{"compound": "C12H12AgN3O3S", "space_group": "P-1, no. 2", "method": "r2SCAN+rVV10", "hole mass mh at 16° off the b-axis [mₑ]": 31}
{"compound": "Hf6Sn2P", "space_group": "P-62m", "method": "DFT-r2SCAN", "calculated band-gap energy (incl. SOC) [eV]": 0.00}
{"compound": "VPaAgS4", "space_group": "Imma, no. 74", "method": "DFT-HSE06", "calculated Eg^dir [eV]": 1.58, "calculated band-gap energy (incl. SOC) [eV]": 1.40}
{"compound": "Al2Ir3Ti2", "space_group": "R-3m, no. 166", "method": "DFT-r2SCAN", "wavelength of the reflectance dip [nm]": 510, "reflectance at the dip minimum [%]": 46}
{"compound": "BaSnS2", "space_group": "Pmn21", "measured": "BaSnS2 (monoclinic, P21/c): band gap = 2.4 eV", "method": "DFT-HSE06", "calculated band gap [eV]": 1.38}
{"compound": "GaAg2KF6", "space_group": "P21/c, no. 14", "method": "DFT-r2SCAN", "r²SCAN energy gap without spin-orbit interaction [eV]": 2.47}
{"compound": "Au2TiZrGe4", "space_group": "P4mm, no. 99", "method": "DFT-r2SCAN", "real part ε1 of the complex permittivity for 633 nm light": -0.65, "imaginary part of the relative permittivity at 633 nm": 29}
{"compound": "HfSb2", "space_group": "P4/nmm, no. 129", "method": "DFT-r2SCAN", "principal component of the electric field gradient at the hafnium site [×10²¹ V/m²]": -11.7, "(Vxx − Vyy)/Vzz at the Hf site": 0.00, "Hf quadrupolar coupling magnitude [MHz]": 954, "frequency of the uppermost Hf NQR line [MHz]": 204}
{"compound": "C10H9BrRu", "space_group": "P21/m, no. 11", "method": "r2SCAN+rVV10", "CBM effective mass [mₑ]": 2.20}
{"compound": "Ca2TlKF8", "space_group": "Pmmm, no. 47", "method": "DFT-r2SCAN", "mean Bader basin volume V_Bader of K [Å³]": 16.5, "mean Bader basin volume V_Bader of Tl [Å³]": 14.6, "mean Bader basin volume V_Bader of Ca [Å³]": 11.9, "mean Bader basin volume V_Bader of F [Å³]": 14.5}
{"compound": "WTi", "space_group": "Amm2, no. 38", "method": "DFT-r2SCAN", "plasma frequency [eV]": 4.52, "square root of the mean-square Fermi velocity [×10⁵ m/s]": 3.67, "figure of merit ρ0λ [×10⁻¹⁶ Ω m²]": 10.1, "smallest principal plasma frequency [eV]": 4.04, "largest principal value of ωp [eV]": 5.16, "ρ × λ (best axis) [×10⁻¹⁶ Ω m²]": 7.91}
{"compound": "TaMoGaC", "space_group": "P-6m2", "method": "DFT-r2SCAN", "total DOS at the Fermi energy calculated with SOC [per eV per atom]": 0.38}